Task: estimate the optB88-vdW//rev-vdW-DF2 result for CH3CH(CH3)OH on Ir(111) with 1.9 preadsorbed MeCp ligands per nm² (cell cross-section 1.61 nm^2) (remark: the same calculation in rev-vdW-DF2 missed its lab check on clean surfaces; the clean surface's cell may differ in width; it binds differently on the clean surface).
Answer: adsorption energy relative to that on the clean surface (positive = destabilized) 0.15 eV

Q: What does RPBE//rev-vdW-DF2 give for CH3O adsorbed on the (0001) surface of Ru precovered with 1.9 chd per nm² (1.59 nm² cell, chd: 1,3-cyclohexadiene) (remark: the same calculation in rev-vdW-DF2 missed its lab check on clean surfaces; the clean surface's cell may differ in width)?
A: The adsorption energy relative to that on the clean surface (positive = destabilized) is 0.25 eV.

Task: estimate the rev-vdW-DF2 result for COOH on Rh(111) with 1.9 preadsorbed MeCp ligands per nm² (cell cross-section 1.57 nm^2) (remark: this method missed its lab check on clean surfaces; the clean surface's cell may differ in width).
Answer: adsorption energy relative to that on the clean surface (positive = destabilized) -0.11 eV

Q: What does RPBE//rev-vdW-DF2 give for MoO2(acac)2 adsorbed on Mo(321) precovered with 1.2 acac per nm² (1.67 nm² cell, acac: acetylacetonate) (remark: the same calculation in rev-vdW-DF2 missed its lab check on clean surfaces; an adsorbed state may be short-lived)?
A: The adsorption energy relative to that on the clean surface (positive = destabilized) is 1.30 eV.

Task: estimate the RPBE//rev-vdW-DF2 result for Mo(N(CH3)2)4 adsorbed on Si-terminated tetragonal MoSi2(112) precovered with 6.1 Cl per nm² (cell cross-section 1.65 nm^2) (remark: the same calculation in rev-vdW-DF2 missed its lab check on clean surfaces; the surface itself rearranges; includes a transfer of charge that depends on the cell, and is probably overstated; an adsorbed state may be short-lived; the search may have missed a lower arrangement of the layer; may include a further rebuilding of the surface; the clean surface was searched harder than the layer; it binds differently on the clean surface).
Answer: adsorption energy relative to that on the clean surface (positive = destabilized) -0.19 eV

Q: What does optB88-vdW//rev-vdW-DF2 give for Ni(iPr-dad)2 adsorbed on Ni/Si-terminated NiSi(111) precovered with 2.6 Si per nm² (1.54 nm² cell, iPr-dad: 1,4-diisopropyl-1,4-diazabutadiene) (remark: the same calculation in rev-vdW-DF2 missed its lab check on clean surfaces; it binds differently on the clean surface)?
A: The adsorption energy relative to that on the clean surface (positive = destabilized) is -0.02 eV.